DFT results

TiHfCN (#123), +1% isotropic strain within the (001) plane | PBEsol | theoretical bandgap 0.00 eV
NaTiSi2O6 (C2/c), -0.75% uniaxial strain along [100] | PBE | theoretical bandgap 0.18 eV
BiIn$_2$SbTe$_6$, 2D sheet | PBE (remark: doubtful: the gap is so narrow that the bands may be crossed or inverted) | theoretical bandgap 0.11 eV
MoSeTe, 2D sheet | r²SCAN | theoretical bandgap 1.49 eV
InGaSc$_2$N$_4$ (#156), P3m1 ordering, 20% unlike pairs | HSE06 | theoretical bandgap 2.64 eV
beta-Si$_3$N$_4$ (#176) | GFN1-xTB (tight binding) | theoretical bandgap 4.87 eV [experiment: Si3N4 (amorphous): band gap 5.0 eV (approximate value)]
Hg$_4$S$_2$SeTe (#1), P1 ordering, 50% unlike pairs | PBE | theoretical bandgap 0.00 eV
BSb, 2D sheet | LAK | theoretical bandgap 0.29 eV
BaYAs (#139), -2% isotropic strain within the (110) plane | AM05 | theoretical bandgap 0.00 eV
Pb$_2$ZnS$_2$Se (#156), in the unit cell of Pb$_2$SnS$_2$Se | LAK | theoretical bandgap 1.25 eV
Mg$_2$OsH$_6$ (#225), -1% isotropic strain within the (111) plane | HSE06@PBE | theoretical bandgap 4.63 eV
Bi2InSbTe6, sheet | LDA | theoretical bandgap 0.32 eV